Calculated properties

Calculations on the etch step (*O)3Si(NH2) + H2O(g) → (*O)3Si(OH) + NH3(g) (H2O replacing NH2) on NH2-terminated α-cristobalite SiO2(101) at 4.9 NH2 nm⁻² (lateral cell size: 1.63 nm²) with HSE06-D3(BJ)//r²SCAN+rVV10 (remark: the surface is metastable, as it has a lower form) yield a computed gap between the highest occupied and lowest unoccupied levels of the thin slab before reaction, including surface states of 6.05 eV, a slab HOMO energy vs. vacuum before the reaction step of -6.70 eV, an energy of the lowest unoccupied state of the initial slab, referenced to vacuum of -0.64 eV, a computed thin-slab band gap including surface states after the reaction step and removal of any gaseous product of 5.76 eV, a vacuum-aligned highest occupied level of the product slab, free of gaseous products of -6.52 eV and a vacuum-referenced energy of the slab's lowest unoccupied state after reaction and desorption of any volatile product of -0.76 eV.
Calculations on the (30-31)[1-210] symmetric tilt grain boundary in hcp Hf with r2SCAN (remark: not checked against measurements) yield a separation work of 3.41 J/m².
Calculations on (CH3)2NNH2(ad) → CH3N(CH2)NH2(ad) + H(ad) on Cp/Ir(111) (Cp precoverage 1.9 × 10¹⁴ cm⁻²) (periodic surface cell of 1.61 square nanometres) with r²SCAN+rVV10//rev-vdW-DF2 (remark: the same calculation in rev-vdW-DF2 missed its lab check on clean surfaces' barriers; the layer has a lower arrangement that the search missed; any barrier to entering the layer is left out) yield an Ea,app (from the gas-phase reactant) of -0.86 eV.
Calculations on an In atom (with a share of the trapped electrons; neighbours O at 2.18, 2.29, 2.35 and 2.51 Å; nearest metal Zn at 2.63 Å; 2.6 Å from the defect) at interstitial H (charge -1; as a hydroxyl; nearest metals Zn at 2.5 Å, In at 2.5 Å, Zn at 2.5 Å, In at 2.6 Å and Zn at 2.6 Å) in amorphous InGaZnO4 quenched at 3 K/ps with LAK on r²SCAN geometries (remark: such values missed their lab check, which had only other elements; a learned potential made the glass; it may ionize in a larger cell; metals trap two of the electrons, and in HSE06 such forms are almost never as stable as charge +1; includes a lasting rearrangement of the glass) yield a ¹¹⁵In NQCC (C_Q) of -365 MHz and an EFG asymmetry parameter η of 0.50.
Calculations on a Cl atom (bonded to Si, and to W of the surface) of intact adsorbed SiH2Cl2 on bare W(110) (coverage 0.88 per nm²) with PBEsol ΔSCF on r²SCAN+rVV10 geometries (remark: not checked against measurements; at best metastable, as a reacted form is lower) yield a Cl 2p3/2 binding energy shift relative to Cl bonded to Si in gas-phase SiH2Cl2 (work function of the adsorbate-free surface added) of -2.59 eV.
Calculations on an In atom (with a share of the trapped electrons; neighbours O at 2.20, 2.20, 2.25, 2.29 and 2.37 Å; nearest metal In at 2.78 Å; 3.38 Å from the defect) at interstitial H (charge -1; as a hydroxyl; nearest metals In at 2.4 Å, Ga at 2.5 Å, In at 2.8 Å, In at 2.8 Å and In at 3.2 Å) in amorphous multicomponent oxide with In, Ga and Zn cations in a mole ratio of 2:1:1 with HSE06 ΔSCF on r²SCAN geometries (remark: not checked against measurements; a learned potential made the glass; it may ionize in a larger cell; metals trap two of the electrons, and in HSE06 such forms are almost never as stable as charge +1; includes a lasting rearrangement of the glass; without the cell's charged background, about 0.2 eV higher per unit of positive charge) yield a ΔBE(In 3d) relative to the In mean in the defect-free film of -0.81 eV.
Calculations on an ordered monolayer of the alkene C12H7F17 (Si-H* + R-CH=CH2 → Si-CH2CH2R*, R = 1H,1H,2H,2H-perfluorodecyl) on H-capped Si(110) (every first-layer Si bearing a single H) (2.39 molecules per square nanometre, with 1 in the computational cell) with BEEF-vdW on rev-vdW-DF2 geometries (remark: not checked against measurements) yield a grafting energy per molecule from the vapour onto the ungrafted surface (favourable when negative) of -1.99 eV.
Calculations on Li on Zn's site next to Na on Zn's site in wurtzite ZnO [P63mc] (charge -1, spin 1/2, about C1 symmetry, nucleus: Zn with 4 O at 1.95 to 1.99 Å, 4.7 Å from the atom with the most spin) with DD-PBE0 on HSE06 geometries yield a quadrupole coupling constant of ⁶⁷Zn of -5.57 MHz and a net spin within the atom's Voronoi cell of 0.004 electrons.
Calculations on the reaction HCl(g) → HCl(surface, split or whole) on restructured clean m-ZrO2(001) after adsorption of 2.8 HCl molecules per nm² (in-plane supercell area: 1.07 nm2) with rev-vdW-DF2//r²SCAN+rVV10 (remark: not checked against measurements; a rebuilt layer, which a real surface needn't reach) yield an average reaction energy from zero to this coverage of -1.91 eV and a mean ΔE_rxn from 0.9 nm⁻² up to this coverage of -1.58 eV.
With r2SCAN, we obtain for H interstitial in amorphous In-Hf-O (In:Hf = 5:1) (charge state -1, H–In bonds 1.83 and 1.86 Å, H–Hf bond 2.28 Å, shortest H–O distance 2.39 Å) (remark: a learned potential made the glass; this method's wavenumbers just missed their lab check) a highest harmonic vibrational frequency of H of 1772 cm⁻¹ and a Bader charge on H of -0.49 e.
Calculations on B on C's site next to B on C's site in C [Fd-3m] (charge 0, D3d symmetry) with HSE06 at r²SCAN's lattice yield a ⟨d(B–C)⟩ over 3 neighbours of the defect's second B atom of 1.532 Å and a mean separation of one of the defect's two boron atoms from 3 neighbouring carbon atoms of 1.532 Å.
Calculations on an O atom (neighbours In at 2.11 Å (which has 4 O), In at 2.16 Å (5 O), In at 2.30 Å (5 O), In at 2.42 Å (6 O)) in amorphous In-Ga-Zn oxide (In:Ga:Zn = 10:1:1) (defect-free, quenched sample 6) with HSE06 ΔSCF on r²SCAN geometries (remark: not checked against measurements; a learned potential made the glass) yield a ΔBE(O 1s) relative to the O mean in the defect-free film of 0.43 eV.
With r2SCAN, we obtain for Mg on Al's site next to N on O's site in α-Al2O3 [R-3c] (charge +2) (remark: such values missed their lab check, which had only other elements) a defect-induced change in the 2p binding energy of one aluminum atom 2.2 Å from the center of the defect (initial-state model, relative to the perfect crystal) of 1.10 eV, a defect-induced change in the 2p binding energy of one aluminum atom 2.4 Å from the center of the defect (initial-state model, relative to the perfect crystal) of 0.94 eV, a defect-induced change in the 2p binding energy of one aluminum atom 2.9 Å from the center of the defect (initial-state model, relative to the perfect crystal) of 0.93 eV and a defect-induced change in the 2p binding energy of one aluminum atom 3.2 Å from the center of the defect (initial-state model, relative to the perfect crystal) of 1.10 eV.
Calculations on CF2 adsorbed on GaN(10-10), with one F on each top Ga and one H on each top N (coverage 1.01 per nm², reacted: CF3 (with F from the surface, on Ga)) with HSE06-D3//r²SCAN+rVV10 (remark: not checked against measurements; other products may be lower) yield a reaction energy for chemisorption from the gas, with reaction at the surface (negative = exothermic) of -1.47 eV.
Calculations on an O atom (bonded to 2 In and 2 Zn; 2.60 Å from the defect) at an O vacancy holding one H (charge -1; as H on metal; the missing O was bonded to 2 In and 1 Zn; nearest metals Zn at 1.9 Å, In at 2.1 Å, In at 2.2 Å, Zn at 2.6 Å and Zn at 2.9 Å) in a-InZnO (In:Zn = 1:3) with HSE06 on r²SCAN geometries (remark: such values missed their lab check; a learned potential made the glass; it may ionize in a larger cell; metals trap two of the electrons, and in HSE06 such forms are almost never as stable as charge +1) yield a ¹⁷O quadrupolar coupling constant C_Q of 1.81 MHz.
With RPBE on rescaled r²SCAN geometries, we obtain for N_{i} in tetragonal NbAl3 [I4/mmm, no. 139] (energetically preferred site, N with 5 Al and 1 Nb neighbors, NH3 as the N source, H2 released) (remark: not checked against measurements) a solution energy without ZPE correction of 1.93 eV and an E_sol incl. r2SCAN ZPE of 1.52 eV.